Q: What does HSE06 give for W on In's site next to interstitial H in InGaZnO4 (space group P2/m) (an ordered alloy) (remark: shallow levels aren't counted)?
A: The lowest stable charge state is 2 e.

Q: What does HSE06 give for the sulfur–carbon complex (S_Si–C_i) in Si-I (remark: S_Si–C_i(0) can rearrange into a lower defect; S_Si–C_i(0) has rearranged away from the named sites; S_Si–C_i can rearrange into a lower defect; shallow levels aren't counted)?
A: The lowest stable charge state is 0 e.